First-principles data

| compound | system | method | remark | result |
|---|---|---|---|---|
| the aqueous cleavage of the Ge-Sn bond of Ge(OH)3-SnH3 (a cluster model of GeSn) by HF | 3 further explicit waters, etchant at 1 mol/L, associative path | r2SCAN-D4/SMD//B3LYP-D4 | this method missed its lab check | Gibbs energy change ΔG for forming the prereaction complex from the separated reactants at 25 °C 15.5 kJ/mol; Gibbs free energy of the first transition state (Ge-F bond formation) relative to the separated reactants at 25 °C 48.0 kJ/mol; G_rel of the 1st intermediate (adduct, T = 25 °C, referenced to separated reactants) 37.6 kJ/mol; Gibbs free energy of the second intermediate (bond cleaved, new group on the central atom) relative to the separated reactants at 25 °C 110.0 kJ/mol; Gibbs free energy of TS3 (H transfer) relative to the separated reactants at 25 °C 116.3 kJ/mol; relative Gibbs energy of the post-reaction complex (25 °C, separated reactants as zero) 33.2 kJ/mol |
| amorphous SiOₓ with x = 1.5 (modelled as Si44O66) | reaction Si-Si + NH3 → Si-NH2 + H-Si of one molecule with one Si-Si bond, at one 2.34 Å bond picked as typical, with the attacked Si bonded to 2 O and 2 Si, and the leaving Si to 4 Si at angles of 96°, 97° and 104° to the bond | r2SCAN+rVV10 | not checked against measurements; the glass is a bond-switching model; other bonds change too | energy of the pre-reaction complex relative to the gas-phase molecule and the bare glass -0.68 eV |
| pair of neutral H and C atoms in vacuum | lowest electronic state found, spin-unrestricted | scalar-relativistic CCSD(T) | unlike r2SCAN's | net number of unpaired electrons at 0.2 Å 1; net number of unpaired electrons at 0.25 Å 1; net number of unpaired electrons at 0.3 Å 1; net number of unpaired electrons at 0.35 Å 1; net number of unpaired electrons at 0.4 Å 1; net number of unpaired electrons at 0.45 Å 1 |
| tmm adsorbed on Mo(111) | tmm: trimethylenemethane | RPBE//rev-vdW-DF2 | the same calculation in rev-vdW-DF2 missed its lab check | formation energy ΔEf with respect to gaseous CH4 and H2 3.68 eV |